{"compound": "YAlH6", "space_group": "R-3m", "method": "DFT-r2SCAN", "enthalpy of formation [eV/atom]": -0.4}
{"compound": "monoclinic Lu₂TeSI₂", "space_group": "P2₁/m", "method": "DFT-HSE06", "average volume per atom [Å³ per atom]": 40}
{"compound": "monoclinic Mg₂FeTi₃N₆", "space_group": "C2/m", "method": "DFT-r2SCAN", "Young's modulus E [GPa]": 397}
{"compound": "tetragonal MgZnSn₂As₄", "space_group": "I-4", "system": "(001) facet", "method": "r2SCAN+rVV10", "E_surf [J m-2]": 0.9}
{"compound": "trigonal MgSnI₄", "space_group": "P-3m1", "method": "DFT-r2SCAN", "compression modulus [GPa]": 10}
{"compound": "cubic barium aluminum niobate", "space_group": "Fm-3m", "method": "DFT-r2SCAN", "remark": "without LO-TO splitting", "top zone-centre optical mode [cm⁻¹]": 761}
{"compound": "Hg4CdTe5", "space_group": "P3m1", "system": "(11-21) surface", "method": "r2SCAN+rVV10", "E_surf [J m-2]": 0.3}
{"compound": "Sr23SiO24", "space_group": "Pm", "method": "DFT-r2SCAN", "density [g/cm^3]": 4.90, "decomposition energy (negative if stable) [meV/atom]": 73, "cohesive energy per atom [eV/atom]": 5.28}
{"compound": "Sr3Sc4Zn10", "space_group": "P-6m2", "method": "DFT-PBEsol", "compression modulus [GPa]": 43}
{"compound": "monoclinic Bi₄Ga₂O₉", "space_group": "P2₁/c", "method": "DFT-r2SCAN", "density [g/cm^3]": 7.62, "decomposition energy (negative if stable) [meV/atom]": 30, "cohesive energy per atom [eV/atom]": 4.19}
{"compound": "tetragonal ZrNbSi", "space_group": "I4/mmm", "method": "DFT-r2SCAN", "decomposition energy (negative if stable) [meV/atom]": 6, "total DOS at the Fermi energy [per eV per atom]": 0.45}
{"compound": "rhombohedral MgIn₁₀Se₁₀S₆", "space_group": "R3m", "method": "DFT-r2SCAN", "density [g/cm^3]": 5.20, "decomposition energy (negative if stable) [meV/atom]": 22, "cohesive energy per atom [eV/atom]": 3.31}
{"compound": "tetragonal VNi₁₂CuZn₂", "space_group": "P4/mmm", "system": "(100) facet", "method": "DFT-r2SCAN", "E_surf [J m-2]": 2.2}
{"compound": "rhombohedral thallium metaborate", "space_group": "R-3c", "method": "r2SCAN+rVV10", "modulus of rigidity (G) [GPa]": 9, "Young's modulus E [GPa]": 24}
{"compound": "rhombohedral HgCdSeS", "space_group": "R3m", "method": "r2SCAN+rVV10", "average volume per atom [Å³ per atom]": 27}
{"compound": "tetragonal Nb₄SbO₈(PO₄)₃", "space_group": "P-4", "method": "rev-vdW-DF2", "net magnetization [μB per atom]": 0.0}